[r²SCAN] hexagonal cadmium telluride: softest optical mode frequency at q = 0 (negative if unstable) = 28.34 cm^-1
[MACE-MPA-0 (machine-learned potential)] Ca₄Pt₂FeNiN₂ (I4/mmm, no. 139), under biaxial strain of +0.8% in the (001) plane: softest optical mode frequency at q = 0 (negative if unstable) = 33.24 cm^-1